Calculated properties

Task: estimate the DFT (PBE) result for the niobium iron germanide Nb2Fe3Ge (P6_3/mmc, No. 194).
Answer: volume per atom 14 A^3/atom